Computed values

When the (100) surface of BeCd3S4 [I-42m] (11.2 Å film) is calculated with HSE06 hybrid DFT, the CBM depth below vacuum is 5.0 eV.
When the (10-10) facet of Nb-W compound NbW2 [#164] (15.6 Å thick) is calculated with rev-vdW-DF2, the surface energy is 3.7 J m-2.
We ran r2SCAN+SOC on the (010) facet of Ba-Pt-In compound Ba2Pt2In [#15] (6.2 Å thick) (remark: doubtful: it includes the strain energy of another functional's geometry) and found that its surface energy is 0.8 J m-2.
We ran HSE06 hybrid DFT on a slab cut parallel to the (0001) plane of magnesium bismuthide (ca. 14 Å thick) and found that its calculated band gap is 0.7 eV.
When Sc at the Np position in a sheet of NpSeO5 (substituted fraction x = 1/4) is calculated with DFT (PBEsol) (remark: doubtful), the max. atomic spin moment m_s is 0.000 μ_B.
We ran r2SCAN+D4+SOC on I at the Se position (site 2 of 2) in ordered ZnSe0.5Te0.5 [#8] (doped with 25% iodine) and found that its calculated largest eigenvalue gap in the neighborhood of the Fermi level is 1.295 eV and its calculated highest occupied to lowest unoccupied eigenvalue gap is 0.000 eV. In experiments on undoped ZnSe0.5Te0.5 (alloy, F-43m), the band gap is 2.3 eV.
We ran r2SCAN meta-GGA on Cu at the Bi position in bismuth oxytelluride [#139] (substituted fraction x = 1/10) and found that its near-Fermi-level density of states (DOS, window half-width ≈ 0.4 eV) is 0.170 states/eV per atom, its electron spin polarization in an energy window around E_F is -9.38 %, its total magnetic moment per cell is 1.001 μ_B and its max. atomic spin moment m_s is 0.624 μ_B.
We ran r2SCAN+D3(BJ)-ATM on ordered Hf0.6Ti0.4N [#139] and found that its near-Fermi-level density of states (DOS, window half-width ≈ 0.4 eV) is 0.386 states/eV per atom.
We ran HSE06 hybrid DFT on the Sr-Rh-Sn compound SrRhSn [#129] and found that its near-Fermi-level density of states (DOS, window half-width ≈ 0.2 eV) is 0.499 states/eV per atom.
When Sr2MgP2 (strontium magnesium phosphide) [#36] is calculated with DFT-LDA, the directionally averaged hole effective mass (harmonic mean) is 0.511 m_e.
When the Ag-Al compound AgAl6 [#139] is calculated with r2SCAN meta-GGA, the near-Fermi-level density of states (DOS, window half-width ≈ 0.2 eV) is 0.328 states/eV per atom.
When Cl at the Br position (site 2 of 2) in ditellurium bromide [#62] (substituted fraction x = 1/16) is calculated with PET-MAD-S 1.6+D3(BJ) (machine-learned potential), the substitution energy is -0.1 eV.
When a Li2ZnSiS4(100) slab [#82] (8.3 Å thick) is calculated with r2SCAN meta-GGA, the surface energy is 0.6 J m-2.
When LaSmN2 (lanthanum samarium nitride) [#123] is calculated with HISS, the net magnetic moment μ is 1.3 μ_B/atom.
We ran r2SCAN+SOC on a neutral Ti-on-Ru antisite (site 1 of 2) in Ti8Ru3Pd [P4/mmm] (48-atom cell) and found that its near-Fermi-level density of states (DOS, window half-width ≈ 0.4 eV) is 0.928 states/eV per atom.
When Se at the As position in strontium arsenide [#12] (substituted fraction x = 1/14) is calculated with B1WC, the max. atomic spin moment m_s is 0.007 μ_B.